Computed values

crystal; symmetry; system; theory; remark; result; measured
tetragonal ordered In0.25Ga0.5Al0.25Sb; #115; neutral antisite indium on the aluminum sublattice (In_Al), 32-atom cell; GW (G0W0 from r2SCAN); -; "calculated width of the largest electronic gap close to EF 0.759 eV; calculated energy of the lowest unoccupied state relative to the highest occupied state 0.759 eV"; -
orthorhombic Ti5Si2Bi; #69; arsenic-on-silicon substitution (As_Si), 1 in 8; r²SCAN; -; ΔE_sub -0.52 eV; -
tetragonal rubidium palladium hydride Rb2PdH4(100) slab; #139; 15.0 Å film; SOGGA; -; E_vac − E_CBM 2.10 eV; -
tetragonal CaRu2GeAs; #107; -; PBEsol; -; volume 17.7 Å³ per atom; -
hexagonal Y2O3; #164; hydrogen-on-oxygen substitution (H_O) (6-fold site), 3.7% H; r²SCAN; -; "total spin moment ms of the cell 1 μ_B; maximum local spin moment 0.099 μ_B"; -
cubic strontium platinum germanide SrPtGe(001) slab; #198; 13.2 Å film; HSE06; doubtful: it includes the strain energy of another functional's geometry; surface energy σ 1.07 J/m²; -
triclinic barium iodide BaI4; #2; -; PBEsol; -; lowest optical phonon frequency at Γ (imaginary shown as negative) 24.90 1/cm; -
triclinic HMnCl3; #2; two-dimensional crystal, 1 layer; r2SCAN+rVV10; not the ground state; E_vac − E_CBM 3.57 eV; -
InGeBr3; R-3; -; PBEsol; -; lowest optical phonon frequency at Γ (imaginary shown as negative) 28.46 1/cm; -
monoclinic nickel platinum fluoride Ni2PtF8(001) slab; #12; 4.2 Å film; r2SCAN+rVV10; not the ground state; ionization potential (IP) 7.32 eV; -
monoclinic InGa2Te2Se; #8; two-dimensional crystal, 1 layer; r2SCAN+D3(BJ); -; E_f -0.42 eV atom⁻¹; -
orthorhombic NaHSe; #40; -; PBEsol; -; "theoretical density 2.680 g/cm3; ⟨dNN⟩ 1.970 angstrom; Na–neighbour distance averaged over the 4 closest atoms 2.934 angstrom"; -
trigonal ordered Hf0.5Zr1.5CS; #156; bromine-on-sulfur substitution (Br_S) (next to 3 Hf and 3 Zr), 1 in 8; r²SCAN; -; average DOS within approximately ±0.4 eV of the Fermi level 0.256 states/eV per atom; -
tetragonal lanthanum platinum silver silicide La2Pt3AgSi4; #115; neutral silicon vacancy (V_Si) (site 2 of 3), 40-atom cell, from the pure elements; MS1; doubtful: it includes the strain energy of another functional's geometry; formation energy 2.08 eV; -
tetragonal indium gallium aluminum telluride InGaAlTe4; #82; -; LDA; -; average DOS within approximately ±0.4 eV of the Fermi level 0.251 states/eV per atom; -
monoclinic CoRhAs2P2; #7; -; r2SCAN0; -; calculated VBM–CBM gap 1.60 eV; -
cubic Ru-Co-Ga compound RuCoGa2; #225; -; HSE06; -; "average DOS within approximately ±0.2 eV of the Fermi level 0.230 states/eV per atom; average Fermi velocity 9.340 10⁵ m/s"; -
cubic cesium lithium iron chloride Cs2LiFeCl6(110) slab; #225; 7.1 Å film; HSE06; not the ground state; E_vac − E_CBM 4.43 eV; -
orthorhombic cesium cerium cadmium selenide CsCeCdSe3; #63; -; B3LYP; -; maximum local spin moment 0.995 μ_B; -
NbMnPd14; P4/mmm; In substituting for Pd (site 1 of 5), 1 in 28; PBEsol; -; "average DOS within approximately ±0.4 eV of the Fermi level 0.961 states/eV per atom; spin polarization ratio near the Fermi energy 0.18 %; total spin moment ms of the cell 8.582 μ_B; maximum local spin moment 3.860 μ_B"; -
orthorhombic Zn3S2Se(110) slab; #36; 3.8 Å film; MACE-MPA-0 (machine-learned potential); -; surface energy σ 0.26 J/m²; -
Sr2PtNSb; P4/mmm; In substituting for Sb, 1 in 6; HSE06; -; average DOS within approximately ±0.4 eV of the Fermi level 0.228 states/eV per atom; -
hexagonal Ba-Pd-Al compound BaPd2Al9; #191; nickel-on-palladium substitution (Ni_Pd), 1 in 4; LDA; doubtful: it includes the strain energy of another functional's geometry; ΔE_sub -0.05 eV; -
Ba4SnGeP4; P21; -; GLLB-SC; -; calculated VBM–CBM gap 1.13 eV; -
tetragonal Ti-Ag compound Ti2Ag(100) slab; #139; 7.3 Å film; HSE06; -; work function φ 3.36 eV; -
tetragonal Hf-Ru-Ni compound Hf5Ru4Ni(110) slab; #123; 6.8 Å film; r²SCAN; doubtful; average DOS within approximately ±0.2 eV of the Fermi level 0.582 states/eV per atom; -
stannite Cu2HgGeS4; -; silicon-on-mercury substitution (Si_Hg), 1 in 4; TM; doubtful: it includes the strain energy of another functional's geometry; ΔE_sub 0.63 eV; -
tetragonal Sc5PSe4(100) slab; #87; 17.0 Å film; r²SCAN; -; "⟨dNN⟩ 2.600 angstrom; vertical distance between the film's topmost and bottommost nuclei 16.66 angstrom; shortest interatomic distance d_min 2.525 angstrom"; -
tetragonal Pd-Al compound Pd3Al; #127; neutral palladium vacancy (V_Pd) (site 2 of 3), 32-atom cell; PBEsol; -; average DOS within approximately ±0.4 eV of the Fermi level 0.597 states/eV per atom; -
tetragonal ordered Sc0.5Ga0.25Al0.25N; #82; neutral nitrogen self-interstitial (N_i), 32-atom cell; r²SCAN; -; "calculated width of the largest electronic gap close to EF 0.976 eV; calculated energy of the lowest unoccupied state relative to the highest occupied state 0.667 eV"; -
CaPS3; -; selenium-on-phosphorus substitution (Se_P) in a sheet, 1 in 6; N12-SX; doubtful: the cell's symmetry or starting geometry may have kept it from a lower structure; E_vac − E_CBM 5.23 eV; -
stannite-type Cu2HgSnSe4; -; lead-on-tin substitution (Pb_Sn), 1 in 5; HSE06; -; "calculated width of the largest electronic gap close to EF 0.220 eV; calculated energy of the lowest unoccupied state relative to the highest occupied state 0.141 eV"; undoped Cu2HgSnSe4 (stannite, I-42m): band gap = 0.17 eV (300 K, direct)